DFT results

rhombohedral CuAuReCl6 (R3) was studied in rev-vdW-DF2, where its net magnetic moment μ equals 0.33 μ_B/atom.

Within GGA-PBE, hexagonal Zr2Ni12P7 (P-6) is found to have a net magnetic moment μ of 0.00 μ_B/atom.

Within LDA, PdCo2RuGe2 (P-6m2) is found to have a net magnetic moment μ of 0.00 μ_B/atom.

Within GGA-PBEsol, a 2D sheet of Zn3CoBr8 is found to have a net magnetic moment μ of 0.25 μ_B/atom.

Within GGA-PBE, monoclinic Fe3NiB4 (Cm) (+0.5% [100] uniaxial strain) is found to have a net magnetic moment μ of 0.21 μ_B/atom.

trigonal TaVSn2S6TeSe (P3m1) (+2.4% biaxial strain in (0001), no Poisson relaxation) was studied in r²SCAN, where its net magnetic moment μ equals 0.15 μ_B/atom.

Within GGA-PBEsol, tetragonal Mn3CoPdNi (P4mm) is found to have a net magnetic moment μ of 2.26 μ_B/atom.

cubic PbSrRu2O6 (Fm-3m) (under 3 GPa pressure) was studied in GGA-PBEsol (remark: doubtful: the k-mesh, or the interpolation on it, may be too coarse), where its net magnetic moment μ equals 0.33 μ_B/atom.

orthorhombic Ba2MnVO6 (Pmm2) was studied in HSE, where its net magnetic moment μ equals 0.33 μ_B/atom.

Within r2SCAN+rVV10, MnFePt6 (P4/mmm) (+1.5% uniaxial strain along [110]) is found to have a net magnetic moment μ of 1.18 μ_B/atom.

Within LDA, trigonal FeCoPt (P3m1) is found to have a net magnetic moment μ of 1.53 μ_B/atom.

Within GGA-PBEsol, perovskite YCrO3 (under +1.2% shear between [100] and [001]) (remark: not the ground state) is found to have a net magnetic moment μ of 0.60 μ_B/atom.